When WRuCu [I4mm] (using the NbRuCu cell parameters) is calculated with DFT (PBEsol), the C33 is 363.7 GPa, the C44 is 107.7 GPa and the highest spin magnetic moment among all atomic sites is 0.193 μ_B.
We ran DFT (PBEsol) on Nb₂Rh₂AlSb [I4̄2d] and found that its C33 is 256.5 GPa, its C44 is 78.43 GPa, its Poisson's ratio νH in the Hill approximation is 0.318, its aggregate compressional wave velocity VP is 5.765 km s⁻¹, its transverse acoustic velocity vT in polycrystalline form is 2.979 km s⁻¹ and its Debye temperature derived from elastic moduli is 376.4 K.
We ran r2SCAN meta-GGA on cuprous aluminum tetrabromide [I4̄] and found that its C33 is 23.25 GPa, its C44 is 12.34 GPa, its Poisson's ratio νH in the Hill approximation is 0.217, its aggregate compressional wave velocity VP is 2.310 km s⁻¹, its transverse acoustic velocity vT in polycrystalline form is 1.389 km s⁻¹ and its Debye temperature derived from elastic moduli is 148.0 K.
When GaAl₂P₃ [P3m1] is calculated with r2SCAN meta-GGA, the C33 is 181.6 GPa, the C44 is 47.92 GPa, the Poisson's ratio νH in the Hill approximation is 0.250, the Vickers hardness (empirical model) is 8.152 GPa, the aggregate compressional wave velocity VP is 7.427 km s⁻¹ and the transverse acoustic velocity vT in polycrystalline form is 4.286 km s⁻¹.
When Pt₅AgSi [P4/mmm] is calculated with HSE06 hybrid DFT, the C33 is 285.0 GPa, the C44 is 66.82 GPa, the Poisson's ratio νH in the Hill approximation is 0.360, the aggregate compressional wave velocity VP is 4.231 km s⁻¹, the transverse acoustic velocity vT in polycrystalline form is 1.977 km s⁻¹ and the Debye temperature derived from elastic moduli is 265.5 K.
When NbGeO₄ [I4̄] is calculated with r2SCAN meta-GGA, the C33 is 37.56 GPa, the C44 is 4.86 GPa, the Poisson's ratio νH in the Hill approximation is 0.317, the aggregate compressional wave velocity VP is 2.554 km s⁻¹, the transverse acoustic velocity vT in polycrystalline form is 1.322 km s⁻¹ and the Debye temperature derived from elastic moduli is 158.2 K.
When Ba₂InBi₅ [I4mm] is calculated with DFT (PBEsol), the C33 is 39.89 GPa, the C44 is 22.53 GPa, the Poisson's ratio νH in the Hill approximation is 0.304, the aggregate compressional wave velocity VP is 2.526 km s⁻¹, the transverse acoustic velocity vT in polycrystalline form is 1.341 km s⁻¹ and the Debye temperature derived from elastic moduli is 140.1 K.
When MgGa₂ [I4/mmm] is calculated with DFT (PBEsol), the C33 is 96.66 GPa, the C44 is 9.99 GPa and the Poisson's ratio νH in the Hill approximation is 0.405.
We ran vdW-DF3-opt2 on Ca₂PbI₆ [P3̄1m] and found that its C33 is 18.88 GPa, its C44 is 6.07 GPa and its Poisson's ratio νH in the Hill approximation is 0.274.
We ran DFT (PBEsol) on MgZrRuRh [P4̄2m] and found that its C33 is 261.7 GPa, its C44 is 69.72 GPa, its Poisson's ratio νH in the Hill approximation is 0.303, its aggregate compressional wave velocity VP is 5.582 km s⁻¹, its transverse acoustic velocity vT in polycrystalline form is 2.970 km s⁻¹ and its Debye temperature derived from elastic moduli is 393.8 K.
We ran DFT (PBEsol) on Zr4NbN4 [I4/m] (on the lattice of Ti4NbN4) and found that its C33 is 1170 GPa, its C44 is 126.8 GPa, its Poisson's ratio νH in the Hill approximation is 0.323, its aggregate compressional wave velocity VP is 9.297 km s⁻¹, its transverse acoustic velocity vT in polycrystalline form is 4.752 km s⁻¹ and its Debye temperature derived from elastic moduli is 724.8 K.
We ran DFT (PBEsol) on Ti₄CrMoPt₂ [P4/mmm] and found that its C33 is 335.1 GPa, its C44 is 56.56 GPa, its Poisson's ratio νH in the Hill approximation is 0.348, its aggregate compressional wave velocity VP is 5.317 km s⁻¹, its transverse acoustic velocity vT in polycrystalline form is 2.565 km s⁻¹ and its Debye temperature derived from elastic moduli is 349.9 K.
We ran HSE06 hybrid DFT on LaRuSn [P4/nmm] and found that its C33 is 100.9 GPa, its C44 is 16.36 GPa and its Poisson's ratio νH in the Hill approximation is 0.296.
When Zr5Zn4Al [P4/mmm] is calculated with HSE06 hybrid DFT (remark: doubtful: it relaxed to a cell whose proportions differ from the given one's by over 8%), the C33 is 130.1 GPa, the C44 is 79.95 GPa, the Poisson's ratio νH in the Hill approximation is 0.323, the aggregate compressional wave velocity VP is 5.056 km s⁻¹, the transverse acoustic velocity vT in polycrystalline form is 2.583 km s⁻¹ and the Debye temperature derived from elastic moduli is 324.9 K.
We ran r2SCAN meta-GGA on thallous telluride [P3̄m1] and found that its C33 is 16.01 GPa, its C44 is 16.03 GPa, its Poisson's ratio νH in the Hill approximation is 0.266, its aggregate compressional wave velocity VP is 1.909 km s⁻¹, its transverse acoustic velocity vT in polycrystalline form is 1.078 km s⁻¹ and its Debye temperature derived from elastic moduli is 107.7 K.
When Ni5Au2Sn [I4/mmm] is calculated with DFT (PBEsol), the C33 is 217.8 GPa, the C44 is 104.7 GPa, the Poisson's ratio νH in the Hill approximation is 0.363, the aggregate compressional wave velocity VP is 4.608 km s⁻¹, the transverse acoustic velocity vT in polycrystalline form is 2.139 km s⁻¹ and the Debye temperature derived from elastic moduli is 304.4 K.